Simulation summary

MACE-MPA-0 (machine-learned potential) run on LuIn2 in P6/mmm finished: polycrystalline shear modulus in the Voigt-Reuss-Hill approximation = 21.83 GPa, VRH Young's modulus = 57.57 GPa, single-crystal elastic constant C11 = 84.95 GPa, single-crystal elastic constant C12 = 61.08 GPa, single-crystal elastic constant C13 = 30.29 GPa, single-crystal elastic constant C33 = 73.86 GPa